Calculated properties

At the r2SCAN level, Mg4VRh5 (space group P4/mmm) shows a magnetic moment of 0.05 μB/atom.
According to r2SCAN+rVV10, Rb3NaU3Te8 (space group R-3m) has a magnetic moment of 0.00 μB/atom.
According to r2SCAN, Ti6NbIn3 (space group P21/m) has a magnetic moment of 0.24 μB/atom.
According to r2SCAN, BaLa2RuO7 (space group P21/c) has a magnetic moment of 0.00 μB/atom.
At the r2SCAN level, Na2AgRuF8 (space group Cmmm) shows a magnetic moment of 0.00 μB/atom.
At the r2SCAN level, Ce2GdRu2 (space group C2/c) shows a magnetic moment of 0.00 μB/atom.
According to r2SCAN+U+rVV10, haydeeite (Cu3Mg(OH)6Cl2) has a magnetic moment of 0.17 μB/atom.
At the r2SCAN+U+rVV10 level, MnSb2F8 (space group C2/m) shows a magnetic moment of 0.00 μB/atom.